First-principles data

* manganese tungsten silicide Mn2WSi in Fm-3m, no. 225, compare: mixture: PBEsol volume V from the PBE functional revised for solids (PBEsol) 11.78 Å³/atom, PBEsol formation energy -0.319 eV atom⁻¹
* Y3SiN4H(112) surface in I4/mcm, no. 140: r2SCAN specific surface energy 1.51 J/m²
* Ta2B2C in R-3m, no. 166: r2SCAN magnetic moment 0.00 μ_B/atom
* calcium hafnium oxide Ca6HfO8 in Fm-3m, no. 225: HSE06 heat of formation -3.15 eV atom⁻¹
* molybdic oxide in P2/c, no. 13: r2SCAN magnetic moment 0.00 μ_B/atom
* beryllium tungsten nitride BeWN2 in P63mc, no. 186: r2SCAN incompressibility 308 GPa
* AcBiO2Te in Cmcm, no. 63: G₀W₀@r2SCAN (with r2SCAN's spin-orbit coupling added) calculated direct QP gap (G₀W₀+SOC) 1.87 eV, calculated E_g,dir − E_g (G0W0+SOC) 0.03 eV
* nickel(II) stannate in R32, no. 155: HSE06 calculated band gap E_g 3.04 eV
* Hf7Ti2Tl6 in P-3c1: r2SCAN density 12.18 g/cm³, E_coh 4.28 eV atom⁻¹, DOS at E_F 0.793 per eV per atom
* titanium(IV) oxide(H): r2SCAN+U density 3.43 g/cm³, signed distance to the hull of all other phases (positive above) 65 meV/atom [expt.: density = 3.46 g/cm³ (hollandite TiO2(H))]
* Cs8Zn8Mo12O47(O2) in P1, no. 1: r2SCAN volume 16.7 Å³/atom
* Na4Mg2Sn6B9N9Se16 in P-6m2, no. 187: r2SCAN+rVV10 density 4.23 g/cm³, signed distance to the hull of all other phases (positive above) 43 meV/atom, E_coh 4.74 eV atom⁻¹
* chalcopyrite copper gallium ditelluride, H_i center: the study of a defect in HSE06 (with r2SCAN+rVV10's lattice and size correction) depth of the defect donor level from the conduction band edge (HSE06 hybrid functional) 0.91 eV, HSE06 defect acceptor level above the VBM 0.59 eV, deepest defect level from the nearest band edge (HSE06) 0.59 eV, formation energy of interstitial H⁺ at the valence band maximum (HSE06, relative to H2 gas) 1.63 eV
* gadolinium stannate(211) surface in Fd-3m, no. 227: r2SCAN (remark: may be polar) specific surface energy 1.91 J/m²
* Cu3HfTa3O12 in R3: r2SCAN volume 11.6 Å³/atom
* zirconium zinc gallium arsenide ZrZnGa22As24 in P1, no. 1: r2SCAN density 5.25 g/cm³, signed distance to the hull of all other phases (positive above) 37 meV/atom, E_coh 3.33 eV atom⁻¹
* Ba2AgReO6 in Fm-3m: r2SCAN magnetic moment 0.00 μ_B/atom
* GeSi38BC39As in P1: r2SCAN magnetic moment 0.00 μ_B/atom
* La4SbO4Cl2 in I4/mmm: r2SCAN+rVV10 shear modulus of elasticity 37 GPa, modulus of elasticity in tension 95 GPa
* zirconium aluminum nitride Zr2AlN in P63/mmc, no. 194, compare: mixture: BEEF-vdW against the same mixture relaxed again ΔE vs. competing-phase mixture (BEEF-vdW) 40 meV/atom
* yttrium scandium titanium germanide Y2ScTiGe2 in P42/mmc, no. 131, N_i center: r2SCAN binding energy for single-N insertion 3.93 eV, change in cell volume induced by one extra nitrogen atom 1.8 Å^3, change in total magnetic moment of the cell on adding one N atom -0.93 Bohr magnetons
* calcium nickel ruthenium boride CaNiRuB2 in I-4m2, no. 119: r2SCAN density 5.36 g/cm³, signed distance to the hull of all other phases (positive above) -38 meV/atom, E_coh 5.54 eV atom⁻¹, DOS at E_F 0.14 per eV per atom
* thorium hafnium oxide Th3HfO8 in P21/c, no. 14, Li_i center: the study of a defect (r2SCAN, against HSE06's band edges) formation energy of the defect with the Fermi level at mid-gap, under growth conditions that favour it -0.38 eV, formation energy of interstitial Li at mid-gap, referenced to elemental Li -0.86 eV
* Sr2Fe2O5 in Ima2: r2SCAN heat of formation -2.39 eV atom⁻¹ [expt.: formation enthalpy = -509.6 kcal/mol (298 K)]
* K2InGaSeS3(001) surface in C2/c, no. 15: r2SCAN VBM depth below vacuum 5.48 eV
* iron copper silicide Fe13Cu2Si4 in Cmcm, no. 63, (010) slab: RPBE H adsorption energy (RPBE) 0.04 eV, ΔE_CH3* (RPBE) 1.18 eV, E_ads(H) − E_ads(CH3) (RPBE) -1.14 eV
* SrHfSb2 in R-3m: r2SCAN volume 30.1 Å³/atom
* CaBAsO5 in P31, no. 144: r2SCAN volume 11.5 Å³/atom
* BTe in P63/mmc, no. 194: r2SCAN ε_elec from r2SCAN 8.19
* BaSrC4 in C2: HSE06 calculated band gap E_g 3.31 eV
* bismuth tin selenide BiSnSe3 in P21/m, no. 11: r2SCAN+rVV10 heat of formation -0.40 eV atom⁻¹
* TlTa6W2Si8N20 in P-6m2, no. 187: PBEsol magnetic moment 0.00 μ_B/atom